Computed values

gas-phase oxidative addition MoHCp(CO)2 + CH3CH2I → MoH(C2H5)CpI(CO)2 by ωB97X-D3(BJ) => C-I distance (broken bond, in the product) 3.22 Å, C-I Mayer bond order (broken bond, in the product) 0.00, Mo-C distance (new bond in the product) 2.26 Å, Mo-C Mayer bond order (new bond in the product) 0.96, Mo-I distance (new bond in the product) 2.77 Å, Mo-I Mayer bond order (new bond in the product) 0.98